Simulation summary

| Formula | Space group | Functional | Mean atomic volume [A^3/atom] |
|---|---|---|---|
| Hf2 Te6 Ti1 | P$\bar{3}$m1 | vdW-DF-cx | 28.6 |
| In3Te4 | R-3m | LDA | 29.6 |